MS1 run on TiCrC in R3m, neutral C vacancy, 36-atom cell, from the pure elements (remark: doubtful: it includes the strain energy of another functional's geometry) finished: defect formation energy = 1.30 eV
r2SCAN run on silver(II) fluoride (AgF2) in I4/mcm, tetragonal, (101)-oriented surface, film thickness 3.7 Å finished: mean distance to the nearest neighbour = 2.041 Å, distance between the film's outermost nuclei = 2.982 Å, shortest distance between two atoms = 2.023 Å
PBEsol run on ZrTa2MoS8 in Pmm2, orthorhombic, v_S⁰ (next to 2 Mo and 1 Ta), 24-site supercell finished: density of states within about 0.4 eV of the Fermi level = 0.468 states/eV per atom, net spin moment of the cell = 0.001 μB, largest spin moment on one atom = 0.001 μB
r2SCAN run on HfTeSe4, S_Se (next to 2 Hf and 1 Te) in a sheet, substituted fraction x = 1/24 finished: ionization potential = 5.84 eV
r2SCAN run on zinc-blende GaSb in F-43m, Ag substituting for Ga, 3.7% Ag finished: lattice constant a = 6.135 Å, mean distance from the doped site to its 4 nearest neighbours = 2.678 Å, change in volume per atom = 0.143 %
HSE03 run on MgBeSi2As2P2 in C2, monoclinic finished: energy of mixing from MgBeSi2As4 and MgBeSi2P4 in the I-4 structure = 6.342 meV/atom
HSE06 run on chalcopyrite copper aluminum ditelluride, W_Cu, substituted fraction x = 1/8 (remark: doubtful) finished: computed widest gap near the Fermi level = 0.619 eV, computed gap between filled and empty levels = 0.619 eV [measured: undoped CuAlTe2 (I-42d): band gap 2.06 eV]
r2SCAN run on L12 Cu3Zn, (111)-oriented surface, film thickness 8.4 Å finished: density of states within about 0.2 eV of the Fermi level = 0.403 states/eV per atom
PBEsol+DMFT run on spinel titanium disulfide finished: largest lasting moment of a d shell in the paramagnet = 0.000 μB, largest instantaneous moment of a d shell = 1.435 μB
r2SCAN run on NbNi4Al5 in P4/mmm, tetragonal, v_Ni⁰ (site 1 of 2), 40-site supercell finished: mean outward shift of the defect site's first shell of neighbours = -0.063 Å, largest shift of a host atom = 0.069 Å
rMS-RPBEl run on WMoSeTe3, v_W⁰ in a sheet, 36-site supercell (remark: doubtful) finished: work function = 4.56 eV
rev-vdW-DF2 run on As4O2SeS3 in Cm, monoclinic finished: mean electron mass = 0.49 electron masses
r2SCAN run on Cd2ZnSeTe2 in P3m1, Cl substituting for Se (next to 3 Cd and 1 Zn), 1 in 6 finished: lattice constant a = 4.448 Å, lattice constant c = 21.81 Å, mean distance from the doped site to its 4 nearest neighbours = 2.785 Å, change in volume per atom = 1.005 %
r2SCAN run on UAs in Fm-3m finished: net moment = 1.24 μB per atom
PBEsol run on Mg4NiCu2 in R-3m, rhombohedral, (0001)-oriented surface, film thickness 21.0 Å finished: work function = 3.40 eV
r2SCAN run on In4Al3AsSb6 in Cm, monoclinic, v_In⁰ (site 3 of 4), relative to the pure elements, supercell of 42 atoms (remark: doubtful: it includes the strain energy of another functional's geometry) finished: defect formation energy = 2.65 eV